Calculated properties

| Compound | Symmetry | Case | Functional | Calculated band gap E$_{g}$ [eV] |
|---|---|---|---|---|
| PtPdV$_{6}$Ge$_{4}$ | Pm | - | HISS | 0.00 |
| half-Heusler TiIrAs | - | - | DFT-PBEsol | 0.89 |
| Sr$_{2}$Ni$_{3}$(100) surface | Immm | 6.3 Å slab | BLYP | 0.00 |
| Pd$_{8}$Au$_{3}$ | - | thin (100)-oriented layer, ~8 Å thick ({510} of the parent cubic lattice), outermost Pd replaced by Ag | HSEsol | 0.00 |